Computed values

According to r²SCAN, the Sr-Pt-Ga compound SrPt4Ga6 (P-6m2, hexagonal) has a ħω_p of 5.02 eV, a Fermi-surface rms average of vF of 6.60 ×10⁵ m/s, a product of resistivity and mean free path of 14.4 ×10⁻¹⁶ Ω m², a plasma frequency along the direction where it is lowest of 3.80 eV, a largest principal plasma frequency of 6.84 eV and a ρ0λ along the best axis of 8.75 ×10⁻¹⁶ Ω m².

At the HSE level, rubidium yttrium copper bromide (RbYCuBr5) (C2/c, monoclinic) shows a calculated min. direct gap of 3.59 eV and a calculated energy gap including spin-orbit interaction of 3.57 eV.

According to r²SCAN, the W-Al compound WAl (P4/nmm, tetragonal) has a ⟨q_Bader⟩(W) of -1.10 e and a ⟨q_Bader⟩(Al) of 1.10 e.

At the r²SCAN+rVV10 level, YSeI (Pmmn, orthorhombic) shows a hole effective mass along the b axis of 0.76 m_e, a hole effective mass along the c axis of 0.93 m_e and a hole effective mass along [100] of 1.0 m_e.